Simulation summary

compound & system & theory & remark & unrelaxed removal energy of neutral Cl (all atoms fixed) [eV] \\
\hline
slab of Si(100)-(2×1) with each dimer atom capped by one H and 5.1 caps per nm² subsequently exchanged for Cl & recoil ejection of Cl from the surface, Cl recoil perpendicular to and away from the surface, outermost site, 1 Cl–Si surface bond, cell area 1.18 nm², 0 K & r2SCAN meta-GGA & this method missed its lab check on differences between elements' cohesive energies & 4.09 \\